Computed values

Within PBE+D3(BJ), In8Se5S3 (space group P3m1, no. 156) (+0.75% shear strain between [1-100] and [11-20]) is found to have a nearest-neighbor distance averaged over all atoms of 2.607 angstrom, a d_min(Se–first shell) of 2.640 angstrom and a largest Se–ligand distance in the first coordination shell of 2.645 angstrom.
Within PBE+D3(BJ), Sb2AlP2As (space group Cm, no. 8) (on the lattice of Sb2GaP2As) is found to have a nearest-neighbor distance averaged over all atoms of 2.475 angstrom and an avg. NN distance at the Al site (4 neighbors) of 2.381 angstrom.
Within PBE+D3(BJ), a two-dimensional crystal of ZnSc2S4 is found to have a nearest-neighbor distance averaged over all atoms of 2.395 angstrom, a separation of the outermost nuclei along the surface normal of 9.337 angstrom, a lattice parameter along the a axis of 3.819 angstrom and a mean first-shell distance ⟨R⟩ for the Sc site of 2.530 angstrom.
HfZrO4 (space group Pc, no. 7) (+1% biaxial strain in the (001) plane, other dimensions held) was studied in PBEsol, where its nearest-neighbor distance averaged over all atoms equals 2.070 angstrom, its d_min(O–first shell) equals 2.043 angstrom and its largest O–ligand distance in the first coordination shell equals 2.265 angstrom.
MgTiS3 (space group P1, no. 1) (+2.25% shear strain between [100] and [010]) was studied in r2SCAN, where its nearest-neighbor distance averaged over all atoms equals 2.370 angstrom, its d_min(Mg–first shell) equals 2.450 angstrom and its largest Mg–ligand distance in the first coordination shell equals 2.691 angstrom.
InGaO3 (space group P63/mmc, no. 194) (on the lattice of LuGaO3) was studied in PBE, where its nearest-neighbor distance averaged over all atoms equals 2.021 angstrom and its avg. NN distance at the In site (6 neighbors) equals 2.245 angstrom.
MgZn5O6 (space group R3, no. 146) (+2% biaxial strain in the (0001) plane, other dimensions held) was studied in PBE, where its nearest-neighbor distance averaged over all atoms equals 2.025 angstrom, its d_min(O–first shell) equals 2.015 angstrom and its largest O–ligand distance in the first coordination shell equals 2.046 angstrom.
Within PBE, Mn3PtNi8 (space group P4/mmm) (+3.6% biaxial strain in the (001) plane, other dimensions held) is found to have a nearest-neighbor distance averaged over all atoms of 2.583 angstrom, a d_min(Ni–first shell) of 2.568 angstrom and a largest Ni–ligand distance in the first coordination shell of 2.665 angstrom.
Within PBE, Ag2PbSnSe4 (space group I-4, no. 82) (+1.12% shear strain between [110] and [001]) is found to have a nearest-neighbor distance averaged over all atoms of 2.667 angstrom, a d_min(Se–first shell) of 2.594 angstrom and a largest Se–ligand distance in the first coordination shell of 2.982 angstrom.
Within rev-vdW-DF2, TaMoSe2Te2 (space group P-6m2) (+3.6% biaxial strain in the (0001) plane, other dimensions held) is found to have a nearest-neighbor distance averaged over all atoms of 2.703 angstrom, a d_min(Ta–first shell) of 2.793 angstrom and a largest Ta–ligand distance in the first coordination shell of 2.793 angstrom.
Within rev-vdW-DF2, PbSi3C3Sn (space group P3m1) (-3% uniaxial strain along [11-20]) is found to have a nearest-neighbor distance averaged over all atoms of 2.058 angstrom, a d_min(C–first shell) of 1.899 angstrom and a largest C–ligand distance in the first coordination shell of 2.203 angstrom.
L12 Pt3Cd was studied in PBE, where its nearest-neighbor distance averaged over all atoms equals 2.857 angstrom, its lattice parameter along the a axis equals 4.041 angstrom and its avg. NN distance at the Cd site (12 neighbors) equals 2.857 angstrom. Experimentally, it has a = 3.977 Å (α', ordered Cu3Au type).
A two-dimensional crystal of ZrPtS2Se2 was studied in PBEsol, where its nearest-neighbor distance averaged over all atoms equals 2.477 angstrom, its separation of the outermost nuclei along the surface normal equals 3.116 angstrom, its lattice parameter along the a axis equals 3.654 angstrom, its lattice constant b equals 5.935 angstrom and its avg. NN distance at the Zr site (6 neighbors) equals 2.594 angstrom.
ScPb2BiO6 (space group Fm-3m, no. 225) (on the lattice of ScPb2TaO6) was studied in PBEsol, where its nearest-neighbor distance averaged over all atoms equals 2.188 angstrom and its avg. NN distance at the Bi site (6 neighbors) equals 2.039 angstrom.
Within r2SCAN, VW3MoC4N (space group Cm) (+2.25% uniaxial strain along [100], other dimensions held) is found to have a nearest-neighbor distance averaged over all atoms of 2.172 angstrom, a d_min(Mo–first shell) of 2.178 angstrom and a largest Mo–ligand distance in the first coordination shell of 2.233 angstrom.
Ti3CuAl2 (space group P2/m) (+6.75% shear strain between [001] and [010]) was studied in PBEsol, where its nearest-neighbor distance averaged over all atoms equals 2.678 angstrom, its d_min(Cu–first shell) equals 2.639 angstrom and its largest Cu–ligand distance in the first coordination shell equals 2.870 angstrom.
Within r2SCAN, huanzalaite (MgWO4) (-3% biaxial strain in the (010) plane, other dimensions held) is found to have a nearest-neighbor distance averaged over all atoms of 1.858 angstrom, a d_min(O–first shell) of 1.790 angstrom and a largest O–ligand distance in the first coordination shell of 2.112 angstrom.
A two-dimensional crystal of Sn4Se3STe4 (+1% biaxial strain in its plane) was studied in PBE, where its nearest-neighbor distance averaged over all atoms equals 2.801 angstrom, its separation of the outermost nuclei along the surface normal equals 3.394 angstrom, its d_min(Sn–first shell) equals 2.676 angstrom and its largest Sn–ligand distance in the first coordination shell equals 2.959 angstrom.
Within rev-vdW-DF2, MoReTe4 (space group C2/m, no. 12) (+2.4% uniaxial strain along [010], other dimensions held) is found to have a nearest-neighbor distance averaged over all atoms of 2.707 angstrom, a d_min(Re–first shell) of 2.666 angstrom and a largest Re–ligand distance in the first coordination shell of 3.090 angstrom.
BaZnF4 (space group Cmc21) (+1% uniaxial strain along [100], other dimensions held) was studied in r2SCAN, where its nearest-neighbor distance averaged over all atoms equals 2.111 angstrom, its d_min(Ba–first shell) equals 2.645 angstrom and its largest Ba–ligand distance in the first coordination shell equals 3.008 angstrom.
InGaSe2 (space group I222, no. 23) (+3.6% biaxial strain in the (001) plane, other dimensions held) was studied in r2SCAN, where its nearest-neighbor distance averaged over all atoms equals 2.713 angstrom, its d_min(Ga–first shell) equals 2.455 angstrom and its largest Ga–ligand distance in the first coordination shell equals 3.525 angstrom.
SnSi2CGe2 (space group Cm, no. 8) (+1.12% shear strain between [001] and [010]) was studied in PBE, where its nearest-neighbor distance averaged over all atoms equals 2.149 angstrom, its d_min(Sn–first shell) equals 2.259 angstrom and its largest Sn–ligand distance in the first coordination shell equals 2.259 angstrom.
Within PBE, Ti2NbTa2C5 (space group C2/m, no. 12) (+2.25% biaxial strain in the (100) plane, other dimensions held) is found to have a nearest-neighbor distance averaged over all atoms of 2.198 angstrom, a d_min(C–first shell) of 2.176 angstrom and a largest C–ligand distance in the first coordination shell of 2.295 angstrom.
Within PBEsol, ZrW2N3 (space group I4/mmm, no. 139) (on the lattice of ZrTi2N3) is found to have a nearest-neighbor distance averaged over all atoms of 2.114 angstrom and an avg. NN distance at the W site (6 neighbors) of 2.159 angstrom.